When Au2CrO2 (space group P-3m1) is calculated with DFT-PBEsol, the ΔE_f is -1.03 eV/atom. We ran DFT-PBEsol on Cu2NiSiS3Te (space group Cm) and found that its ΔE_f is -0.33 eV/atom. When In3GaAlP5 (space group R3m) is calculated with DFT-HSE06 (remark: doubtful: it includes the strain energy of another functional's geometry), the ΔE_f is -0.42 eV/atom. When Pb2CdSnSe4 (space group R3m) is calculated with vdW-DF-cx (remark: doubtful: it includes the strain energy of another functional's geometry), the ΔE_f is -0.51 eV/atom. When AsBiCa2Cs2 (space group P4mm, tetragonal) is calculated with vdW-DF, the ΔE_f is -0.99 eV/atom. When F6PbSr (space group R-3, rhombohedral) is calculated with DFT-r2SCAN, the ΔE_f is -2.92 eV/atom. When GeIn2La2Si3 (space group P3m1, trigonal) is calculated with MACE-MPA-0 (machine-learned potential), the ΔE_f is -0.41 eV/atom. We ran optB86b-vdW on Al5AsBi2P2 (space group C2, monoclinic) (remark: doubtful: it includes the strain energy of another functional's geometry) and found that its ΔE_f is -0.27 eV/atom. When HgHCl (space group P1) is calculated with rVV10, the ΔE_f is -0.37 eV/atom. We ran SG4 on CdF10HgIn2 (space group P-1, triclinic) (remark: doubtful: it includes the strain energy of another functional's geometry) and found that its ΔE_f is -2.07 eV/atom. We ran rev-vdW-DF2 on NbS2Se4Sn2 (space group P3m1, trigonal) (remark: doubtful: it includes the strain energy of another functional's geometry) and found that its ΔE_f is -0.53 eV/atom. When γ-CuI (space group F-43m) is calculated with PBEsol+SOC, the ΔE_f is -0.26 eV/atom. In experiments on it, the formation enthalpy is -67.8 kJ/mol (298.15 K). We ran DFT-HSE06 on TaNi3 (space group P63/mmc) (remark: doubtful: it includes the strain energy of another functional's geometry) and found that its ΔE_f is -0.27 eV/atom. When GeSc2Si3 (space group R-3m, rhombohedral) is calculated with OFR2, the ΔE_f is -0.21 eV/atom. We ran DFT-r2SCAN on SnTi (space group P6_3/mmc, hexagonal) and found that its ΔE_f is -0.16 eV/atom. We ran DFT-r2SCAN on BeS5Zn4 (space group R3m, rhombohedral) and found that its ΔE_f is -1.02 eV/atom. We ran DFT-HSE06 on CoPTi2 (space group Amm2, orthorhombic) (remark: doubtful: it includes the strain energy of another functional's geometry) and found that its ΔE_f is -0.73 eV/atom. We ran r²SCAN+D3(BJ) on Ga2In2SSe2Te (space group Cm, monoclinic) and found that its ΔE_f is -0.60 eV/atom. We ran vdW-DF2 on FeGa2Se4 (space group I-4, tetragonal) and found that its ΔE_f is -0.47 eV/atom. When CoCr4MnSe8 (space group F-43m, cubic) is calculated with DFT-HSE06 (remark: not the ground state), the ΔE_f is -0.91 eV/atom. When LiO8 (space group F222, orthorhombic) is calculated with DFT-r2SCAN, the ΔE_f is -0.20 eV/atom. When Ta2W4Mo (space group R-3m) is calculated with PET-MAD-S 1.6 (machine-learned potential), the ΔE_f is -0.10 eV/atom. We ran DFT (LDA) on SSe3TaW (space group Pm, monoclinic) (remark: doubtful: it includes the strain energy of another functional's geometry) and found that its ΔE_f is -0.80 eV/atom. When Ba2HFCl2 (space group P-4m2) is calculated with TPSS, the ΔE_f is -2.50 eV/atom. We ran rVV10 on V2Ni4Al3Ga3 (space group I4/mmm) and found that its ΔE_f is -0.38 eV/atom. We ran DFT-HSE06 on N3RuZr2 (space group P-3m1, trigonal) (remark: doubtful: it includes the strain energy of another functional's geometry) and found that its ΔE_f is -1.17 eV/atom. We ran BEEF-vdW on InMgZr2 (space group I4/mmm, tetragonal) and found that its ΔE_f is -0.15 eV/atom. We ran DFT-HSE06 on BaLi2P2 (space group I4/mmm, tetragonal) and found that its ΔE_f is -0.95 eV/atom. When Cu2RhW (space group P4/mmm, tetragonal) is calculated with WC, the ΔE_f is 0.32 eV/atom. We ran DFT (LDA) on B6NbSc2 (space group P6/mmm, hexagonal) and found that its ΔE_f is -0.99 eV/atom. When Mg4Sr (space group I4/m, tetragonal) is calculated with r²SCAN+rVV10, the ΔE_f is 0.00 eV/atom. We ran DFT-PBEsol on La2GeMoO8 (space group I-4) and found that its ΔE_f is -2.70 eV/atom.